chalcopyrite NaPN₂ [I4̄2d] (under biaxial strain of -0.8% in the (001) plane) was studied in GGA-PBE (remark: doubtful), where its mh* (harmonic average over directions) equals 1.832 m_0.
Within optB88-vdW, BaMg₂P₂ [P3̄m1] (+2.25% (0001) biaxial strain, out-of-plane dimension fixed) is found to have a mh* (harmonic average over directions) of 0.358 m_0, a strain energy of 9.122 meV atom⁻¹ and a mean biaxial stress (tension positive) of 2.597 GPa.
BaSnGe₃O₉ [P6̄c2] (P = 4 GPa) was studied in GGA-PBEsol, where its mh* (harmonic average over directions) equals 4.044 m_0.
Within GFN1-xTB (tight binding), W₂Mo₂S₇Se [Pm] (under biaxial strain of -1.6% in the (001) plane) (remark: doubtful: it relaxed to a cell whose proportions differ from the given one's by over 8%) is found to have a mh* (harmonic average over directions) of 0.922 m_0, a strain energy of 5.943 meV atom⁻¹ and a mean biaxial stress (tension positive) of -3.497 GPa.